Calculated properties

PBEsol on HSE06 geometries predicts that a substitutional nitrogen impurity at the oxygen site adjacent to a substitutional sulfur impurity at the oxygen site in wurtzite ZnO (charge 0, spin 1/2, about Cs symmetry) has a net spin on all the N atoms of 0.49 electrons, a net spin on all the O atoms of 0.20 electrons, a net spin on all the S atoms of 0.13 electrons and a net spin on all the Zn atoms of 0.18 electrons.
HISS gives Cl on O's site in amorphous InGaZnO4 (mean over sites) (remark: a learned potential made the glass; not checked against measurements; some of its traps are shallow in r2SCAN, and may ionise in a larger cell) a transition level below conduction band (+1/-1) of -0.48 eV.
r2SCAN gives a Zn atom (bonded to 4 O at 1.95 to 2.10 Å) in amorphous indium-zinc oxide (1:1 In:Zn) (defect-free, quenched sample 7) (remark: such values missed their lab check; a learned potential made the glass) a quadrupole coupling C_Q of ⁶⁷Zn of -18.1 MHz and a field-gradient asymmetry η of 0.85.
r2SCAN+rVV10 gives the band of the Si-O stretch of OH bonded to Si (mixed with the bend of OH bonded to Si; motion of the slab's own bonds; 5 modes per cell) at the reacting site before the step O-H* + Hf(OEt)4 → O-Hf(OEt)3* + EtOH on α-cristobalite SiO2(101) slab bearing 4.9 single silanols (≡Si-OH) per square nanometer of surface (1.6 nm² cell) (remark: such values missed their lab check in r2SCAN+rVV10) a harmonic wavenumber (intensity-weighted mean) of 915 cm-1 and a harmonic wavenumber with D in place of H of 873 cm-1.
optB88-vdW//rev-vdW-DF2 gives adsorbed SiH4 on the silicon-terminated (10-12) surface of NbSi2 already bearing 7.8 CH3O per square nanometer (1.53 nm² cell) (remark: the same calculation in rev-vdW-DF2 missed its lab check on clean surfaces; the surface itself rearranges; an adsorbed state may be short-lived; it may split as it lands) an adsorption energy (negative if bound) of -0.26 eV.
PBEsol on HSE06 geometries gives a substitutional silver impurity at the hafnium site in monoclinic HfO2 (charge -2, spin 1/2, about C1 symmetry, nucleus: O with 2 Hf at 1.99 to 2.06 Å and 1 Ag at 2.06 Å, 2.06 Å from the atom with the most spin) an isotropic ¹⁷O hyperfine coupling a of -52.0 MHz, an axial ¹⁷O hyperfine coupling b (A∥ = a + 2b) of -22.8 MHz, a quadrupole coupling eQVzz/h of ¹⁷O of -3.15 MHz and a net spin on the atom (in its Voronoi cell) of 0.144 electrons.
rev-vdW-DF2 predicts that Si3H8 adsorbed on Si-terminated C54-TiSi2(111) precovered with 5.9 I per nm² (1.36 nm² cell) (remark: it may split as it lands; the layer has a lower arrangement that the search missed) has a net Bader charge on the adsorbate of -0.03 e, a work function change on adsorption of 0.03 eV and a highest harmonic wavenumber of the adsorbate of 2154 cm-1.
r2SCAN gives a substitutional zirconium impurity at the scandium site adjacent to a substitutional zirconium impurity at the scandium site in bixbyite Sc2O3 (charge 0, on the Sc site with 6 O at 2.08 to 2.16 Å) (remark: such values missed their lab check) an initial-state O 1s binding-energy shift from the perfect crystal (one atom 3.1 Å from the defect's centre) of 0.17 eV, an initial-state O 1s binding-energy shift from the perfect crystal (one atom 3.5 Å from the defect's centre) of -0.02 eV, an initial-state O 1s binding-energy shift from the perfect crystal (one atom 3.8 Å from the defect's centre) of 0.17 eV, an initial-state O 1s binding-energy shift from the perfect crystal (one atom 4.0 Å from the defect's centre) of -0.03 eV and an initial-state O 1s binding-energy shift from the perfect crystal (one atom 5.1 Å from the defect's centre) of -0.22 eV.
dielectric-dependent range-separated hybrid r2SCAN predicts that an intralayer N interstitial in free-standing monolayer InSe has a most stable charge with Fermi level in mid gap of 0.00 e, a highest stable charge of 1 e and a lowest stable charge of -1 e.
HSE06 on r2SCAN geometries gives an In atom (bonded to 4 O and 1 H; to 5 O without the defect; 1.77 Å from the defect) at interstitial H (charge -1; as H on metal; nearest metals Ga at 1.7 Å, In at 1.8 Å, Zn at 3.0 Å, In at 3.0 Å and Zn at 3.1 Å) in amorphous 2:1:2 indium-gallium-zinc oxide (remark: such values missed their lab check, which had only other elements; a learned potential made the glass; usually not the lowest form at this charge; includes a lasting rearrangement of the glass) a quadrupole coupling C_Q of ¹¹⁵In of 321 MHz.
r2SCAN predicts that NbN [Fm-3m] (in uniaxial strain normal to (100), lateral lattice held) (remark: in r2SCAN the structure is unstable, or nearly so, even before it's strained) has a volume change (at 1.2% tensile strain) of 1.2 %, a volume change (at 3% tensile strain) of 3.0 %, a volume change (at 6% tensile strain) of 6.0 %, a volume change (at 9% tensile strain) of 9.0 %, a volume change (at 12% tensile strain) of 12.0 % and a volume change (at 15% tensile strain) of 15.0 %.
harmonic transition-state theory on r2SCAN+rVV10//rev-vdW-DF2 predicts that the reaction Zr(N(CH3)2)3(Cp)* → Zr(cyclo[CCHCHCHCH])(N(CH3)2)3* + H* on Si-terminated ZrSi2(021) (axes c < a < b) (remark: the same calculation in rev-vdW-DF2 missed its lab check on barriers) has a log10 of the forward rate constant in s⁻¹ (200 °C) of 6.6, a log10 of the forward rate constant in s⁻¹ (300 °C) of 7.3, a log10 of the forward rate constant in s⁻¹ (400 °C) of 7.9, a log10 of the backward rate constant in s⁻¹ (300 °C, per site at unit coverages) of -2.5 and a log10 of the reaction probability per collision from the gas (300 °C) of -0.8.
r2SCAN predicts that Gd,Si-codoped polar orthorhombic (Pca2_1) Hf0.5Zr0.5O2 with Gd on 6.25% and Si on 3.12% of the cation sites and compensating vacancies on 1.56% of the O sites (stress-free, one quasi-random Zr15Hf14Gd2SiO63 cell) has a mean static permittivity (at fixed strain) of 25.0, a static permittivity along the long axis a (at fixed strain) of 20.9, a static permittivity along b (at fixed strain) of 26.6 and a static permittivity along the polar axis c (at fixed strain) of 27.5.
r2SCAN molecular dynamics gives the recoil ejection of AlCl2 from the surface of initially clean Al(100) with 6.3 Cl atoms added per nm² (kick along the outward normal to the group AlCl2 as a whole, which has 2 Al-Cl bonds to the surface and whose Al lies 1.81 Å below the highest atom, 1.27 nm² cell at 0 K, one trajectory after a recoil of 2.807 eV, the departing fragment being the kicked atoms with any ligands that hung on them, less any that have broken away) a kinetic energy of the departing fragment along the normal (at 23.28 fs) of 2.17 eV, a kinetic energy of the departing fragment along the normal (at 50.49 fs) of 1.05 eV, a kinetic energy of the departing fragment along the normal (at 97.24 fs) of 0.47 eV, a kinetic energy of the departing fragment along the normal (at 186.84 fs) of 0.10 eV and a kinetic energy of the departing fragment along the normal (at 330.98 fs) of 0.08 eV.
ωB97X-D3(BJ) gives the transition state of the gas-phase ligand exchange SiHCl3 + Ga(CH3)3 → SiCl3CH3 + GaH(CH3)2 (singlet path) a magnitude of the imaginary frequency of 46 cm-1, a Si-Ga distance (additional bond between the two reactants) of 2.70 Å, a Si-Ga Mayer bond order (additional bond between the two reactants) of 0.25 and a total Hirshfeld charge on the first reactant's atoms of -0.24 e.
BEEF-vdW on rev-vdW-DF2 geometries predicts that an ordered monolayer of the amine C10H6F17N (R-NH2 → RNH2*, R = 1H,1H,2H,2H-perfluorodecyl) on clean TiN(100) surface (2.8 molecules per nm², 1 per cell) (remark: not checked against measurements) has a reaction energy per molecule (from the uncoated surface and the gas, negative if favourable) of -1.49 eV and a work function of the uncoated surface of 3.15 eV.
DD-PBE0 on HSE06 geometries gives Cl on O's site next to Mg on Al's site in alpha-Al2O3 [R-3c] (charge +1, spin 1/2, about C1 symmetry, nucleus: Al with 5 O at 1.77 to 2.02 Å and 1 Cl at 2.26 Å, 2.02 Å from the atom with the most spin) (remark: this charge is never the stable one; the sign means little, as η is near 1) a quadrupole coupling eQVzz/h of ²⁷Al of -5.81 MHz.
DD-r2SCAN predicts that a substitutional magnesium impurity at the gallium site adjacent to a vacancy on the gallium sublattice in alpha-GaN (net spin 2 μB at charge 0 and 3 μB at charge -1, in a metastable form at charge 0) (remark: may be a broken-symmetry spin state; the spin is unsure; the carrier changes its orbital on the way; from an extrapolated curve; such barriers missed their lab check, and real ones can be far lower) has a classical capture barrier from the configuration-coordinate curves (hole capture at charge -1) of 0.30 eV.
HSE06-D3(BJ)//r2SCAN+rVV10 with a ωB97M-V cluster correction gives the reaction N-H* + In(acac)3 → N-In(acac)2* + Hacac (first ligand exchange) on β-Si3N4(0001) terminated with 6.0 NH2 and 6.0 NH groups per nm² (1.50 nm² cell) (remark: r2SCAN+rVV10 missed its lab check on barriers; a higher saddle may lie on the way; no saddle was found) an activation barrier (from the adsorbed state) of 1.81 eV and an overall barrier (largest rise from any state to a later one, desorption included) of 1.81 eV.
ωB97M-V//ωB97X-D3(BJ) predicts that the gas-phase abstraction Cu(iPr-amd) + NH2 → Cu(CH3CH(CH2)NC(CH3)NCH(CH3)CH3) + NH3 (iPr-amd: N,N'-diisopropylacetamidinate) (remark: this method missed its lab check on transition metals' reaction enthalpies) has a reaction enthalpy at 298 K of -49.2 kJ/mol, a Gibbs energy of reaction at 100 °C and 1 bar of -46.7 kJ/mol, a Gibbs energy of reaction at 200 °C and 1 bar of -46.2 kJ/mol, a Gibbs energy of reaction at 300 °C and 1 bar of -45.6 kJ/mol and a Gibbs energy of reaction at 400 °C and 1 bar of -45.2 kJ/mol.
HSE06 gives a substitutional carbon impurity at the oxygen site adjacent to a substitutional germanium impurity at the indium site in bixbyite In2O3 (in its lowest form at each charge) (remark: not checked against measurements) a lowest principal value of the elastic dipole (positive if it expands the crystal) (charge +3, Fermi level at the valence band top) of 0.7 eV, a middle principal value of the elastic dipole (positive if it expands the crystal) (charge +3, Fermi level at the valence band top) of 13.5 eV and a highest principal value of the elastic dipole (positive if it expands the crystal) (charge +3, Fermi level at the valence band top) of 19.2 eV.
rev-vdW-DF2 gives the band of the bend of SiH bonded to three Si (8 modes per cell) at the reacting site after the step GaCl3(g) → GaCl2* + Cl* (at two bonded surface atoms (bare Si and bare Si)) on otherwise H-terminated Si(110) (1.3 nm² cell) (remark: not checked against measurements; the product may have lower forms) an infrared intensity (per cell, field normal to the surface) of 3.8 km/mol.
HISS gives C_O-H complex near the a-HfO2/a-In3GaZn2O8 interface (2.5 Å into the amorphous In3GaZn2O8 from interface 1) (remark: one site in one model; a metastable level in HSE06; the glass itself may hold the carrier; includes a wider rearrangement of the stack; the same calculation in HSE06 missed its lab check) a transition level above valence band of amorphous In3GaZn2O8 (+2/+1) of 3.10 eV.
r2SCAN+rVV10 + transition-state theory with a kT/h prefactor gives a Si dangling bond (backed by two O and one Si) near the interface of SiO2 on Si0.75Ge0.25(110) strained to Si (1.4 Å into the amorphous SiO2 from interface 1, total charge 0, reaction: Si-H + HCl → Si-Cl + H2) (remark: one path at one site in one model; not checked against measurements) a log10 of the zero-point-corrected forward rate per second (at 125 °C) of -2.3 and a log10 of the zero-point-corrected forward rate per second (at 400 °C) of 4.1.
HSE06 gives C_O-H complex near the a-HfO2/a-InGaZnO4 interface (3.7 Å into the amorphous InGaZnO4 from interface 2) (remark: one site in one model) a net spin moment (charge state +4) of 1 μB and a largest Hirshfeld spin of one atom, on O (charge state +4) of 0.24 μB.
HSE06 gives a substitutional vanadium impurity at the silicon site adjacent to a vacancy on the silicon sublattice in 4H-SiC (4H polytype, charge -1, spin 1, on the hexagonal site of Si and the quasi-cubic site of Si, about Cs symmetry, nucleus: Si with 4 C at 1.84 to 1.90 Å, 1.84 Å from the atom with the most spin) (remark: the isotropic part lacks core polarization) a principal ²⁹Si hyperfine value (smallest in size) of 13.5 MHz, a principal ²⁹Si hyperfine value (middle in size) of 13.5 MHz and a principal ²⁹Si hyperfine value (largest in size) of 14.0 MHz.
G0W0@r2SCAN + r2SCAN relaxation energies predicts that an interstitial nitrogen atom in zircon-type ZrSiO4 (remark: a lower state may be missing; an unsure finite-size correction; the carriers may be the host's own; a charge may not be stable; the host's gap may be too narrow; not converged with the cell's size; not checked against measurements) has a transition level above valence band (+4/+3) of 0.11 eV.
r2SCAN-D4/SMD//B3LYP-D4 gives the aqueous cleavage of the Hf-O bond of Hf(OH)3-OZr(OH)3 (a cluster model of doped or mixed HfO2) by H3PO4 (3 further explicit waters, etchant at 1 mol/L, an alternative to the lowest path found, a path on which the metal first binds the new group) (remark: this method missed its lab check; a structure keeps a stray imaginary mode; the metal has fewer neighbors than in many solids, so may react far more easily than its film; the metal may hold too few waters; ωB97M-V's barriers on metals are below measured ones; forms with a further bridge, which can be much lower, were left out) a Gibbs energy barrier at 25 °C (largest rise from the reactants or any minimum reached first) of 55.0 kJ/mol.
r2SCAN gives In2O3 (cubic, Ia-3) with 6.25% Se occupancy of the In sublattice (1.9×10²¹ cm⁻³) (periodic array of neutral dopants, site beside 6 O, at the undoped r2SCAN lattice, site symmetry 1, no spin-orbit coupling) (remark: not checked against measurements; another form is close in energy, and other methods may prefer it) a Fermi level above the conduction band edge (undoped host with as many electrons in rigid bands) of 1.691 eV and a density of states at the Fermi level (undoped host with as many electrons in rigid bands) of 2.4e+21 per eV per cm³.
ωB97M-V//ωB97X-D3(BJ) gives the reactant complex of the gas-phase protolysis Co(tmeda)Cl2 + (CH3)3CNH2 → Co((CH3)3CNH)(tmeda)Cl + HCl (quartet; tmeda: tetramethylethylenediamine) (remark: not checked against measurements) an enthalpy at 298 K relative to the separated reactants of -58.2 kJ/mol.
HISS gives a substitutional magnesium impurity at the germanium site in hexagonal GeO2 (net spin 0 μB at charge 0 and 1 μB at charge -1, in a metastable form at charge -1) (remark: it has rearranged away from the named sites; one vibration describes it poorly; such barriers missed their lab check, and real ones can be far lower) a classical capture barrier from the configuration-coordinate curves (electron capture at charge 0) of 0.52 eV.
r2SCAN gives an O atom (neighbours Zn at 1.92 Å (which has 4 O), Ga at 1.96 Å (5 O), Zn at 2.05 Å (4 O), Zn at 2.11 Å (4 O)) in amorphous gallium-zinc oxide (1:5 Ga:Zn) (defect-free, quenched sample 6) (remark: not checked against measurements; a learned potential made the glass) an initial-state O 1s binding-energy shift (relative to its element's mean in the defect-free film) of 0.04 eV.